First-principles data

Crystal & System & Theory & Remark & Result \\
\hline
CH3NC(CH3)NCH + O → CH3NC(CH3)NC + OH reaction with all species adsorbed on Rh(111) & - & harmonic transition-state theory on optB88-vdW//rev-vdW-DF2 & the same calculation in rev-vdW-DF2 missed its lab check on barriers & common logarithm of the rate constant of the forward reaction in s⁻¹ per site, at 200 °C and unit coverages -1.1; common logarithm of the rate constant of the forward reaction in s⁻¹ per site, at 300 °C and unit coverages 1.5; common logarithm of the rate constant of the forward reaction in s⁻¹ per site, at 400 °C and unit coverages 3.4; log10 of the reverse rate coefficient in s⁻¹ per surface site at 300 °C, for unit coverages of the reacting species 1.1 \\
gaseous LaCl2(NMe2)⁺ & doublet, cation of: dichloro(dimethylamido)lanthanum & ωB97X-D3(BJ) & - & distance from the lanthanum centre to a ligand chlorine atom 2.529 Å; La–N separation 2.526 Å; angle subtended at La by two Cl atoms 113 deg; smallest Cl–La–N valence angle 93 deg; max. bond angle Cl-La-N 96 deg \\
amorphous InGaZnO4 of low density (4.75 g/cm³) & Zn atom (bonded to 3 O; 2.39 Å from the defect) at interstitial H (charge +1; as a hydroxyl; nearest metals Ga at 2.2 Å, Zn at 2.3 Å, Zn at 2.4 Å, In at 3.1 Å and Ga at 3.1 Å) & LAK on r²SCAN geometries & such values missed their lab check; a learned potential made the glass; includes a lasting rearrangement of the glass & ⁶⁷Zn quadrupolar coupling constant C_Q 40.6 MHz \\
N on O's site in amorphous Ga-Zn oxide (Ga:Zn = 1:1) & at an O site originally bonded to Ga at 1.79 Å, Zn at 1.90 Å, Zn at 1.95 Å & DFT (r2SCAN) & a learned potential made the glass; not checked against measurements, and a related check on crystals missed; one site in one model & V_O filling energy per ½N2 (charge 0 vacant, -1 occupied, εF at the CBM, negative if energy is released) 0.25 eV; V_O filling energy per ½N2 (charge +2 vacant, -1 occupied, εF at the CBM, negative if energy is released) -0.97 eV \\
HBr-induced splitting of Ga(OH)2(H2O)-PH2 (GaP model cluster) at its Ga–P bond under aqueous conditions & extra explicit H2O: 3, etchant: 1 mol/L, preassociated, pathway: metal binds incoming ligand first & LC-ωPBE-D3(BJ)/SMD//B3LYP-D4 & this method missed its lab check; the change with temperature is unreliable; the metal has fewer neighbors than in many solids, so may react far more easily than its film; the metal may hold too few waters; ωB97M-V's barriers on metals are below measured ones & log₁₀(k_TST/s⁻¹) per bond (80 °C, [preassociated etchant] = 1 M) 3.7 \\
the third transition state in the aqueous cleavage of the Si-N bond of SiF3-N(SiH3)2 (a cluster model of silicon nitride) by water (helped by H2PO4⁻) & 3 further explicit waters, etchant at 1 mol/L, associative path; at this point: Si-O breaks and H transfer & B3LYP-D4/C-PCM & - & internuclear distance of the scissile Si–N bond to the leaving group 1.793 Å; imaginary-mode frequency νi (magnitude) 74 1/cm \\
AlI* on Al/Sc-terminated Al3Sc(111) & - & optB88-vdW//rev-vdW-DF2 & the same calculation in rev-vdW-DF2 missed its lab check & adsorbate binding energy (negative = attractive) -2.07 eV; formation energy E_f with respect to solid aluminum and gaseous HI and H2 -1.75 eV \\
a free-standing (101) film of 8 cation layers cut from polar orthorhombic (Pca21) HfO2 & polar axis c, with 3 × (O replaced by NH) on each face per 36 Å² cell & r²SCAN+rVV10 & not checked against measurements; it may have no barrier to the lower form; only metastable & average bond distance in metal layer 1 counting from the positively polarised surface 2.079 Å; average bond distance in metal layer 2 counting from the positively polarised surface 2.119 Å; average bond distance in metal layer 3 counting from the positively polarised surface 2.126 Å; average bond distance in metal layer 4 counting from the positively polarised surface 2.108 Å; average bond distance in metal layer 5 counting from the positively polarised surface 2.104 Å; average bond distance in metal layer 6 counting from the positively polarised surface 2.133 Å \\
cubic yttrium(III) oxide & Ge incorporated on the Y sublattice (Ge(Y)), Wyckoff 8a site with 6 O neighbours, mean distance 2.28 Å, chemical potentials set to the elemental phases & hybrid DFT (HSE06) & a hybrid suits this metal reservoir poorly; not checked against measurements & defect formation enthalpy with the Fermi energy at midgap 6.42 eV; equilibrium charge state for a mid-gap Fermi level 1 e; defect formation energy at the valence band maximum (q = +1) 3.60 eV; defect formation energy at the valence band maximum (q = -1) 10.73 eV \\
O monomer on Ti(0001) & - & transition-state theory on r²SCAN+rVV10 with PBEsol's prefactor & this method missed its lab check on barriers & Γ_hop per path in the easiest direction at 25 °C 130 s⁻¹; Γ_hop per path in the easiest direction at 100 °C 20000 s⁻¹; Γ_hop per path in the easiest direction at 250 °C 6.1e+06 s⁻¹; Γ_hop per path in the easiest direction at 400 °C 1.5e+08 s⁻¹ \\
a-WO3 surface (4.1 OH nm⁻²) representing the native oxide of tungsten & reaction BuPO3H2 → PC4H11O3(H)* (in which the surface's O-H bond parts, with what it took from the surface in brackets; BuPO3H2 = butylphosphonic acid), 1.46 nm² slab cell, gas phase at 10 Pa & transition-state theory on HSE06-D3(BJ)//r²SCAN+rVV10 & r2SCAN+rVV10 missed its lab check on sticking probabilities; no saddle was found; one patch of a glass that a learned potential made; the product can fall back, so it assumes a further step that takes 1 s & log10 of the site-normalised net rate (s⁻¹) at 150 °C, parallel reactions not considered 3.6; log10 of the site-normalised net rate (s⁻¹) at 250 °C, parallel reactions not considered -0.3; log10 of the site-normalised net rate (s⁻¹) at 350 °C, parallel reactions not considered -2.9; log10 of the site-normalised net rate (s⁻¹) at 450 °C, parallel reactions not considered -4.9 \\
amorphous 5:1:3 indium-gallium-zinc oxide & O atom (bonded to 3 In and 1 Zn; 3.12 Å from the defect) (the lower in coupling of 2 such) at an O vacancy holding one H (charge +1; as H on metal; the missing O was bonded to 3 In and 1 Zn; nearest metals In at 2.0 Å, In at 2.4 Å, In at 2.5 Å, Zn at 2.9 Å and In at 3.4 Å) & DFT (r2SCAN) & such values missed their lab check; a learned potential made the glass; the structure isn't a minimum in HSE06 & ¹⁷O QCC (C_Q) -2.67 MHz; EFG tensor asymmetry 0.61 \\